First-principles data

crystal, symmetry, system, method, remark, result
ZnSe, P4/nmm, -, MACE-MPA-0+D3(BJ) (machine-learned potential), -, elastic constant C44 15.53 GPa
double perovskite Cs2AgInF6(110) surface, Fm-3m, 12.7 Å slab, PBE+D3, doubtful: it includes the strain energy of another functional's geometry, surface energy 0.51 J/m²
InSe, -, ultrathin sheet, r²SCAN, -, electron affinity 4.27 eV
NiAl2, C2/m, "(100) surface, 12.6 Å film", LDA, doubtful: it includes the strain energy of another functional's geometry, surface energy 1.81 J/m²